Calculated properties

With TPSS, we obtain for Al3B3N5Sb (P3m1) an average DOS within approximately ±0.4 eV of the Fermi level of 0.122 states/eV per atom.
Calculations on MgGeN2 (P3m1, #156) with PET-MAD-S 1.6+D3(BJ) (machine-learned potential) yield a B0 of 140 GPa.
Calculations on hexagonal La2O3 (P-3m1) (+1.5% biaxial strain in the (0001) plane) with GGA-PBEsol yield a static εr of 28.4. As measured, unstrained La2O3 (P-3m1) has a static permittivity of 30 (approximate).
With PBE+D3(BJ), we obtain for CdCl2-type MgCl2 (under biaxial strain of -1.2% in the (0001) plane) an energy relative to the unstrained structure of 1.843 meV/atom and an avg. in-plane stress (+ = tension) of -1.093 GPa.
Calculations on Na4B2O5 (C2/c, #15) with HSE06@PBE yield a computed minimum direct energy gap of 5.412 eV.
Calculations on ZnO (F-43m) with PBE0 yield a computed VBM–CBM gap of 3.00 eV. Experiment gives ZnO (F-43m) a band gap of 3.27 eV (zinc blende).
Calculations on ordered Ge0.5Sn0.5O (P4mm, #99) with rev-vdW-DF2 yield a B0 of 44 GPa.
Calculations on YInF6 (P4/mmm, #123) (under biaxial strain of +1.5% in the (110) plane) with r²SCAN yield a relative change in the (110) interplanar spacing of -1.461 %.
With GGA-PBE, we obtain for KMgHBr2 (Pmmm, #47) a reciprocal of the direction-averaged inverse hole effective mass of 1.533 m₀.
With WC, we obtain for MnRhAs (P-62m) a net magnetic moment μ of 1.10 μ_B/atom.
Calculations on TiMoAl6 (P4/mmm, #123) (uniaxial [001] strain of +2%, laterally clamped) with EAM (force field) (remark: doubtful: it relaxed to a cell whose proportions differ from the given one's by over 8%) yield an energy relative to the unstrained structure of 1.285 meV/atom and a σ_uniaxial (tensile > 0) of 1.145 GPa.
Calculations on NbMo3Se8 (Pmm2) (-2.25% biaxial strain in the (001) plane) with LDA (remark: doubtful) yield an average DOS within approximately ±0.4 eV of the Fermi level of 0.275 states/eV per atom.